At the r2SCAN+U level, Mn3PaO8 (manganese protactinium oxide) (space group C2/m) shows a DOS at the Fermi level (SOC included) of 0.36 per eV per atom.
At the r²SCAN level, BiSc2O2 (bismuth scandium oxide) (space group I4/mmm) shows a modulus of rigidity (G) of 35.6 GPa, a modulus of elasticity in tension of 93.7 GPa, a Poisson's coefficient ν of 0.32, a density of 6.42 g/cc, a modulus of hydrostatic compression of 83.2 GPa and a Ranganathan–Ostoja-Starzewski anisotropy index of 2.4.
At the r2SCAN+rVV10 shifted to the HSE06 gap level, C9H8Cl2O (space group P21/c) shows a refractive index extrapolated to infinite wavelength of 1.77, an electronic contribution to the dielectric constant of 3.14, a RI at 589 nm of 1.83, a long-wavelength refractive-index anisotropy of 0.307, a birefringence at 589 nm of 0.372 and an Abbe value of 18.
According to r²SCAN, BaScS2F (space group P4/mmm) has an energy spacing of the two uppermost valence bands of 1.18 eV.
According to r2SCAN+rVV10, Cs3Ge2I7 (space group I4/mmm) has a centre of gravity of the occupied I 5p states with respect to the top of the valence band of -2.25 eV.
At the r²SCAN level, the La-Ni-Pt-Zn compound La2NiPt3Zn4 (space group P-4m2) shows an interband imaginary permittivity ε″ at 3 eV of 12 and an interband imaginary permittivity ε″ at 5 eV of 5.3.
At the r2SCAN+U level, Ba2La2NiTe2O12 (space group R-3) shows a m_e* (∥ ab) of 1.6 m₀ and an electron m* (∥ c) of 11 m₀.
According to r²SCAN, BiCuOS (space group P4/nmm) has an energy spacing of the two uppermost valence bands of 0.00 eV.
According to r2SCAN+rVV10, ZnMnIn4S8 (zinc manganese indium sulfide) (space group Cm) has an In 5p electron count per atom (filled states) of 1.5, a S 3p electron count per atom (filled states) of 4.8 and a centre of gravity of the occupied S 3p states with respect to the top of the valence band of -3.02 eV.
According to r2SCAN+rVV10, Ba6Bi3O (barium bismuth oxide) (space group Cmc21) has an O 2p electron count per atom (filled states) of 5.3 and a centroid of the occupied O 2p PDOS (E_F = 0) of -4.07 eV.
At the r²SCAN level, PtAsSe (space group P213) shows a real part of the relative permittivity at 633 nm of 9.1 and an optical dielectric constant (imaginary part, 633 nm) of 9.2.
At the r2SCAN+rVV10 level, K2P2S6 (space group Immm) shows a linear pressure coefficient of E_g of -78.7 meV/GPa, a calculated band gap volume deformation potential of 1.26 eV, a calculated direct-gap volume deformation potential a_V of 1.13 eV and a modulus of hydrostatic compression of 16.0 GPa.
According to r²SCAN, the Mn-Fe compound Mn12Fe17 (space group I-43m) has a calculated bandgap energy of 0.00 eV.
According to r²SCAN, the Y-Ru-Pd compound Y4RuPd2 (space group R-3m) has a modulus of rigidity (G) of 34.2 GPa, a modulus of elasticity in tension of 89.6 GPa, a Poisson's coefficient ν of 0.31, a density of 6.77 g/cc, a modulus of hydrostatic compression of 78.5 GPa and a Ranganathan–Ostoja-Starzewski anisotropy index of 1.1.
At the r²SCAN level, Zr5Al (space group Cm) shows a width of the hyperbolic frequency range of 0.00 eV and an average interband dielectric loss factor ε″ over the 800–2500 nm band of 55.
According to r²SCAN, SrP2O6 (space group P21) has a ΔH_f of -2.72 eV atom⁻¹. In experiments on SrP2O6 (phase not stated), the formation enthalpy is -587.5 kcal/mol, or -2.831 eV/atom (derived from vapour pressure data, Knudsen effusion).
According to HSE06, FrAg3O2 (space group P-3m1) has a calculated bandgap energy of 2.50 eV.
According to r²SCAN, the Zr-Mo compound Zr3Mo4 (space group I4/mmm) has a ρλ along the worst axis of 20.3 ×10⁻¹⁶ Ω m².
At the r2SCAN+rVV10 level, C22H18N4O4 (space group P-1) shows an elastic stiffness C24 of 0.3 GPa, an elastic stiffness C25 of 0.3 GPa, an elastic stiffness C26 of 4.9 GPa, an elastic stiffness C34 of 2.3 GPa, an elastic stiffness C35 of -3.7 GPa and an elastic stiffness C36 of 4.2 GPa.
According to r²SCAN, La2CoAuC (lanthanum cobalt gold carbide) (space group P4/mmm) has a width of the hyperbolic frequency range of 0.00 eV and an average interband dielectric loss factor ε″ over the 800–2500 nm band of 29.
According to r²SCAN, La4Pd3Au (space group Pmm2) has a La 5d electron count per atom (filled states) of 2.1, a centroid of the occupied La 5d PDOS (E_F = 0) of -2.09 eV, a La 4f electron count per atom (filled states) of 0.2, a centroid of the occupied La 4f PDOS (E_F = 0) of -2.17 eV, a Pd 4d electron count per atom (filled states) of 9.2 and a centroid of the occupied Pd 4d PDOS (E_F = 0) of -3.32 eV.
At the r²SCAN level, the Cu-Ag-Sn compound Cu4AgSn (space group F-43m) shows a DOS at the Fermi level (SOC included) of 0.38 per eV per atom.
According to r²SCAN, the Mo-Co-Pt compound MoCo2Pt (space group I-4m2) has a modulus of rigidity (G) of 110 GPa, a modulus of elasticity in tension of 284 GPa, a Poisson's coefficient ν of 0.30, a density of 13 g/cc, a modulus of hydrostatic compression of 232 GPa and a Ranganathan–Ostoja-Starzewski anisotropy index of 1.5.
According to r2SCAN+rVV10 shifted to the HSE06 gap, Tl3La2ScS6 (space group C2/m) has a refractive index extrapolated to infinite wavelength of 2.62, an electronic contribution to the dielectric constant of 6.85, a RI at 589 nm of 2.83, a long-wavelength refractive-index anisotropy of 0.059, a birefringence at 589 nm of 0.091 and a photon energy at which the direct absorption coefficient reaches 1 μm⁻¹ of 2.93 eV.